Calculated properties

the gas-phase formation of Ga(SiCl3)(CH3)2 and SiCl3CH3 from Ga(CH3)3 and Si2Cl6 by silylation was studied in ωB97X-D3(BJ), where its length of the newly formed Ga–Si bond in the first product equals 2.40 Å, its MBO of the newly formed Ga–Si bond in product 1 equals 0.82, its Hirshfeld charge q(Ga) in the first product equals 0.44 e, its d(Si–C) of the new bond in the second product equals 1.84 Å, its Si–C Mayer bond order in the second product (new bond) equals 1.18 and its net charge on Si in the second product from Hirshfeld population analysis equals 0.36 e.